DFT results

compound; space group; system; theory; ionization potential (IP) [eV]
Al3B2P2As3; R3m; (11-20) surface, 3.7 Å film; DFT (PBE); 5.5
(11-20)-oriented MgCd2SeTe2 surface; P3m1, no. 156; 8.9 Å film; DFT-LDA; 5.7
CdI2-type HfSe2; -; 2D slab, 3 layers; DFT (PBE); 5.6
(0 0 1)-oriented rutile HfO2 surface; P42/mnm, no. 136; 9.6 Å film; DFT (PBE); 6.0
(0 1 0)-oriented In3PSb2 surface; Imm2, no. 44; 6.7 Å film; DFT (PBEsol); 4.8
(11-20)-oriented ScCdInO4 surface; R3m, no. 160; 8.5 Å film; DFT (PBE); 5.2
NaBiSSe; R3m; (11-20) surface, 4.1 Å film; DFT (PBEsol); 4.8
(1 0 0)-oriented BiNbTe4 surface; Pmn21, no. 31; 7.6 Å film; DFT (PBEsol); 4.8